Calculated properties

According to ωB97M(2)//PBE0-D3(BJ), the gas-phase reaction Ga(iPr-amd) + H2O → Ga(OH) + HiPr-amd (iPr-amd: N,N'-diisopropylacetamidinato) (remark: not checked against measurements; the saddle lies below the separated products; the reactants first form a complex; the barrier from the reactants' complex may be much higher) has an activation enthalpy at 298 K (one step, from separated reactants) of -15.9 kJ/mol.

According to LDA, vacancy-compensated Y-doped HfO2 in the antipolar Pbca structure, 6.25% Y on cation sites, 1.56% V_O on O sites (unstressed, disorder represented by a single Hf30Y2O63 quasirandom cell) has a shortest edge of the pseudocubic cell of 4.980 Å, a middle edge of the pseudocubic cell of 5.022 Å and a longest edge of the pseudocubic cell of 5.189 Å.

According to PBE0-D3(BJ), the gas-phase reaction Bi(CF3)Cl2 → BiCl2 + CF3 (remark: not checked against measurements) has a bond dissociation enthalpy at 298 K of 174.4 kJ/mol and a reaction entropy at 298 K and 1 bar of 172 J/(mol K).

At the r2SCAN level, an O atom (bonded to 2 Ga and 1 Zn; 3.97 Å from the defect) at an O vacancy holding one H (charge -1; as H on metal; the missing O was bonded to 3 Ga and 1 Zn; nearest metals Ga at 2.0 Å, Ga at 2.2 Å, Ga at 2.4 Å, Zn at 2.4 Å and Ga at 3.0 Å) in amorphous In-Ga-Zn-O (In:Ga:Zn = 1:3:2) (remark: not checked against measurements; a learned potential made the glass; it may ionize in a larger cell; metals trap two of the electrons, and in HSE06 such forms are almost never as stable as charge +1; includes a lasting rearrangement of the glass; without the cell's charged background, about 0.2 eV higher per unit of positive charge; with the core hole its sign may differ) shows an initial-state O 1s binding-energy shift (relative to its element's mean in the defect-free film) of -0.13 eV and an initial-state O 1s binding-energy shift (relative to the same atom without the defect) of -0.15 eV.

According to r2SCAN+rVV10//rev-vdW-DF2, Ir(cyclo[CH2CHCHCHCHCH])(ads) on iridium (111) (remark: the same calculation in rev-vdW-DF2 missed its lab check) has a formation energy (against Ir(s), CH4(g) and H2(g)) of 6.39 eV.

At the r2SCAN-D4/SMD//B3LYP-D4 level, the aqueous oxidation of the Si-Si bond of Si(OSiH3)2(SiH3)-SiH3 (a cluster model of silicon under its native oxide) by H2O2 (3 further explicit waters, etchant at 1 mol/L, multistep oxidation) (remark: this method missed its lab check; in ωB97M-V/SMD it lies below a neighboring minimum, so is no barrier from that side) shows a Gibbs energy of the first transition state relative to the separated reactants (Si-O forms and H transfer, 25 °C) of 55.5 kJ/mol.

According to optB88-vdW//rev-vdW-DF2, the (100) surface of NbAl3 (niobium trialuminide) [I4/mmm] (axes: 3.8 × 3.8 × 8.6 Å) (remark: not checked against measurements) has a work function of 4.53 eV.

At the HSE06 on r2SCAN geometries level, the (0001) I1 intrinsic stacking fault in InN (indium nitride) [P63mc] (normal strain of −3% across the plane (negative = compressive), σ_⊥ held at the resulting value and its work included, one per 47 Å in a periodic cell) (remark: not checked against measurements) shows a calculated band gap narrowing of 0.030 eV, a valence band edge relative to the perfect crystal's of 0.008 eV, a conduction band edge relative to the perfect crystal's of -0.021 eV and a calculated band gap without the fault of 0.820 eV.